formula & space group & method & remark & result \\
\hline
MgAu$_2$Gd & Fm-3m & PBEsol & - & DOS within ~0.2 eV of E$_F$ 0.638 states/eV per atom; average electron speed at the Fermi level 6.322 10⁵ m/s; spin polarisation near the Fermi level -4.18 %; shear modulus (VRH average) 16.04 GPa; isotropic Young's modulus in the Voigt–Reuss–Hill (VRH) scheme 45.44 GPa; single-crystal elastic constant C11 118.6 GPa \\
NiFe$_3$Zr$_2$ & R-3m & HSE06 & not the ground state & DOS within ~0.2 eV of E$_F$ 0.565 states/eV per atom; spin polarisation near the Fermi level 12.98 %; largest local magnetic moment (spin contribution) 3.350 μ_B \\